formula & space group & case & method & density of states within about 0.4 eV of the Fermi energy [states/eV per atom] \\
\hline
Ti3HfCN3 & Pm-3m & neutral N-on-C antisite, 32-atom cell & HSE & 0.319 \\